First-principles data

Compound, Method, Remark, 0 K thermochemical threshold energy [eV]
electron-induced dipolar dissociation (DD) of an isolated Ca(OH) molecule into Ca⁺ and [OH]⁻, PBE0-D3(BJ)//ωB97X-D3(BJ), not checked against measurements, 8.52